| Compound | Symmetry | Method | Result | lab value |
|---|---|---|---|---|
| rhombohedral TiNbC2 | R-3m | anisotropic Eliashberg theory in PBEsol | critical temperature within the anisotropic Migdal–Eliashberg formalism 3.3 K | - |
| hexagonal Pr2Rh3Ir3B4 | P6/mmm | r2SCAN+rVV10, from the Fermi surface | mean plasma frequency 4.39 eV | - |
| tetragonal BiOBr | - | hybrid DFT (HSE06) | calculated bandgap energy 3.28 eV | band gap = 2.75 eV |
| orthorhombic KNaLuF5 | C222_1 | r2SCAN+rVV10 | average volume per atom 14.5 Å³/atom | - |
| thortveitite (Sc2Si2O7) | C2/m | r2SCAN, of the electrons alone, at long wavelengths | birefringence 0.077; RI 1.826 | refractive index = 1.809 (thortveitite, single crystal, at 589 nm, greatest principal value) |
| orthorhombic SrPb2AcO6 | Imm2 | DFT (PBE) | mass per unit volume 8.35 g cm⁻³; energy relative to competing phases 79 meV/atom; atomisation energy per atom 4.88 eV atom⁻¹; total density of states (TDOS) at E_F 0.12 per eV per atom | - |
| hexagonal Ac3PdPt2Sn3 | P-62m | DFT (r2SCAN) | mass per unit volume 10.95 g cm⁻³; atomisation energy per atom 5.02 eV atom⁻¹; total density of states (TDOS) at E_F 0.307 per eV per atom | - |
| monoclinic TeSe5 | P2 | optB86b-vdW | total magnetic moment per atom 0.00 μB per atom | - |
| orthorhombic CsClO2 | Cmcm | r2SCAN+rVV10 | static dielectric constant ε_0 5.5 | - |
| Si2B3O4N3 | Cm | DFT (r2SCAN) | average volume per atom 12.4 Å³/atom | - |
| monoclinic VSbO4 | Cc | hybrid DFT (HSE06) | calculated minimum direct energy gap 2.64 eV | - |
| trigonal Li2NiAl3 | P3m1 | DFT (PBE) | average volume per atom 13.9 Å³/atom | - |
| hexagonal AgBa2PF2 | P6_3/mmc | DFT (r2SCAN) | total magnetic moment per atom 0.00 μB per atom | - |
| orthorhombic Ag2CdGeO4 | Pmn2_1 | DFT (r2SCAN) | ε_∞ (r2SCAN) 5.27 | - |
| tetragonal CaZnN | P4/nmm | r2SCAN+rVV10 | mass per unit volume 4.29 g cm⁻³; energy relative to competing phases 140 meV/atom; atomisation energy per atom 3.53 eV atom⁻¹; total density of states (TDOS) at E_F 0.42 per eV per atom | - |
| HgPSeS2 | P-1 | hybrid DFT (HSE06) | calculated bandgap energy 2.21 eV | - |